| formula | symmetry | method | result |
|---|---|---|---|
| Cs2Ce3Br8 | P-1 | r2SCAN+U | electron DOS effective mass 4.4 m_0; 300 K effective density of conduction-band states N_C 2.3e+20 cm⁻³; ΔE to next CB (same spin) 0.08 eV; ΔE from CBM to opposite-spin CBM 0.32 eV; m_h 4.1 m_0; valence band DOS mass 4.2 m_0 |
| LuBiTe3 | R3m | r2SCAN+rVV10 | electron DOS effective mass 2.1 m_0; 300 K effective density of conduction-band states N_C 7.6e+19 cm⁻³; spacing of the two lowest CBs 0.12 eV; m_h 0.56 m_0; valence band DOS mass 0.76 m_0; valence-band effective DOS at 300 K 1.7e+19 cm⁻³ |
| K3ZnFe2F9 | C2 | r2SCAN+U | electron DOS effective mass 0.52 m_0; 300 K effective density of conduction-band states N_C 9.3e+18 cm⁻³; ΔE to next CB (same spin) 0.46 eV; valence band DOS mass 36 m_0; valence-band effective DOS at 300 K 5.5e+21 cm⁻³; energy separation to the next valence band of the same spin 1.71 eV |
| HoPS | Pnma | r²SCAN | electron DOS effective mass 0.98 m_0; 300 K effective density of conduction-band states N_C 2.4e+19 cm⁻³; spacing of the two lowest CBs 0.00 eV; m_h 0.65 m_0; valence band DOS mass 1.7 m_0; valence-band effective DOS at 300 K 5.4e+19 cm⁻³ |
| TbB3O6 | Pbcn, #60 | r²SCAN | electron DOS effective mass 1.1 m_0; 300 K effective density of conduction-band states N_C 2.7e+19 cm⁻³; spacing of the two lowest CBs 0.14 eV; m_h 2.5 m_0; valence band DOS mass 4.2 m_0; valence-band effective DOS at 300 K 2.2e+20 cm⁻³ |
| Ac4SeS5 | Immm, #71 | r2SCAN+rVV10 | electron DOS effective mass 1.1 m_0; 300 K effective density of conduction-band states N_C 2.7e+19 cm⁻³; spacing of the two lowest CBs 2.04 eV; m_h 1.6 m_0; valence band DOS mass 4.9 m_0; valence-band effective DOS at 300 K 2.7e+20 cm⁻³ |
| MnRbP3O9 | R3, #146 | r2SCAN+U | electron DOS effective mass 0.55 m_0; 300 K effective density of conduction-band states N_C 1e+19 cm⁻³; ΔE to next CB (same spin) 1.11 eV; m_h 29 m_0; valence band DOS mass 17 m_0; valence-band effective DOS at 300 K 1.7e+21 cm⁻³ |
| Na2Mg3H8 | C2/m | r²SCAN | electron DOS effective mass 0.82 m_0; 300 K effective density of conduction-band states N_C 1.9e+19 cm⁻³; spacing of the two lowest CBs 0.28 eV; m_h 1.7 m_0; valence band DOS mass 2.4 m_0; valence-band effective DOS at 300 K 9.1e+19 cm⁻³ |
| MoS2O8 | P-1, #2 | r2SCAN+U+rVV10 | electron DOS effective mass 6.8 m_0; 300 K effective density of conduction-band states N_C 4.5e+20 cm⁻³; ΔE to next CB (same spin) 2.93 eV; ΔE from CBM to opposite-spin CBM 1.21 eV; m_h 2.4 m_0; valence band DOS mass 4.8 m_0 |
| RbAlSe2O8 | P-3m1, #164 | r²SCAN | electron DOS effective mass 0.55 m_0; 300 K effective density of conduction-band states N_C 1e+19 cm⁻³; spacing of the two lowest CBs 0.79 eV; m_h 3.2 m_0; valence band DOS mass 15 m_0; valence-band effective DOS at 300 K 1.5e+21 cm⁻³ |
| V2FeO6 | P42nm, #102 | r2SCAN+U | electron DOS effective mass 5.9 m_0; 300 K effective density of conduction-band states N_C 3.6e+20 cm⁻³; ΔE to next CB (same spin) 0.00 eV; m_h 9.7 m_0; valence band DOS mass 18 m_0; valence-band effective DOS at 300 K 1.9e+21 cm⁻³ |
| Pu2MnSrN4 | Cmcm, #63 | r²SCAN | electron DOS effective mass 13 m_0; 300 K effective density of conduction-band states N_C 1.2e+21 cm⁻³; ΔE to next CB (same spin) 0.00 eV; m_h 7.0 m_0; valence band DOS mass 13 m_0; valence-band effective DOS at 300 K 1.2e+21 cm⁻³ |
| Ca3Si4P6 | P21/m, #11 | r²SCAN | electron DOS effective mass 0.68 m_0; 300 K effective density of conduction-band states N_C 1.4e+19 cm⁻³; spacing of the two lowest CBs 0.38 eV; m_h 0.71 m_0; valence band DOS mass 1.2 m_0; valence-band effective DOS at 300 K 3.5e+19 cm⁻³ |
| C3H4N6O4 | Pna21 | r2SCAN+rVV10 | electron DOS effective mass 12 m_0; 300 K effective density of conduction-band states N_C 1.1e+21 cm⁻³; spacing of the two lowest CBs 0.00 eV; m_h 4.7 m_0; valence band DOS mass 4.2 m_0; valence-band effective DOS at 300 K 2.2e+20 cm⁻³ |
| Y3SbO7 | Cmcm, #63 | r²SCAN | electron DOS effective mass 0.58 m_0; 300 K effective density of conduction-band states N_C 1.1e+19 cm⁻³; spacing of the two lowest CBs 1.36 eV; m_h 1.6 m_0; valence band DOS mass 1.9 m_0; valence-band effective DOS at 300 K 6.3e+19 cm⁻³ |
| ZrTb2K2S6 | C2/m, #12 | r2SCAN+rVV10 | electron DOS effective mass 1.1 m_0; 300 K effective density of conduction-band states N_C 3e+19 cm⁻³; spacing of the two lowest CBs 0.33 eV; m_h 0.84 m_0; valence band DOS mass 1.7 m_0; valence-band effective DOS at 300 K 5.7e+19 cm⁻³ |
| Ag2HgOCl2 | Cmc21 | r²SCAN | electron DOS effective mass 0.47 m_0; 300 K effective density of conduction-band states N_C 8e+18 cm⁻³; spacing of the two lowest CBs 2.79 eV; m_h 2.2 m_0; valence band DOS mass 2.3 m_0; valence-band effective DOS at 300 K 9e+19 cm⁻³ |
| InCsSe2 | C2/c, #15 | r2SCAN+rVV10 | electron DOS effective mass 0.25 m_0; 300 K effective density of conduction-band states N_C 3.2e+18 cm⁻³; spacing of the two lowest CBs 0.52 eV; m_h 1.4 m_0; valence band DOS mass 6.0 m_0; valence-band effective DOS at 300 K 3.6e+20 cm⁻³ |
| FrAtCl2 | R-3m, #166 | r2SCAN+rVV10 | electron DOS effective mass 1.7 m_0; 300 K effective density of conduction-band states N_C 5.7e+19 cm⁻³; spacing of the two lowest CBs 3.06 eV; m_h 1.5 m_0; valence band DOS mass 3.6 m_0; valence-band effective DOS at 300 K 1.7e+20 cm⁻³ |
| ScYLi2Se4 | P2/m, #10 | r²SCAN | electron DOS effective mass 0.98 m_0; 300 K effective density of conduction-band states N_C 2.4e+19 cm⁻³; spacing of the two lowest CBs 0.06 eV; m_h 0.80 m_0; valence band DOS mass 2.5 m_0; valence-band effective DOS at 300 K 9.9e+19 cm⁻³ |
| Na4YPu3S8 | R-3m | r²SCAN | electron DOS effective mass 17 m_0; 300 K effective density of conduction-band states N_C 1.7e+21 cm⁻³; ΔE to next CB (same spin) 0.00 eV; ΔE from CBM to opposite-spin CBM 0.83 eV; m_h 49 m_0; valence band DOS mass 17 m_0 |
| SrCa2ZnO4 | Cmcm | r²SCAN | electron DOS effective mass 0.42 m_0; 300 K effective density of conduction-band states N_C 6.9e+18 cm⁻³; spacing of the two lowest CBs 0.90 eV; m_h 2.6 m_0; valence band DOS mass 3.5 m_0; valence-band effective DOS at 300 K 1.7e+20 cm⁻³ |
| VPbNaF6 | P-31c, #163 | r2SCAN+U | electron DOS effective mass 23 m_0; 300 K effective density of conduction-band states N_C 2.7e+21 cm⁻³; ΔE to next CB (same spin) 0.00 eV; ΔE from CBM to opposite-spin CBM 1.20 eV; m_h 5.3 m_0; valence band DOS mass 4.2 m_0 |
| RbDyC2O6 | C2/c, #15 | r²SCAN | electron DOS effective mass 1.3 m_0; 300 K effective density of conduction-band states N_C 3.7e+19 cm⁻³; spacing of the two lowest CBs 0.21 eV; m_h 3.8 m_0; valence band DOS mass 5.4 m_0; valence-band effective DOS at 300 K 3.1e+20 cm⁻³ |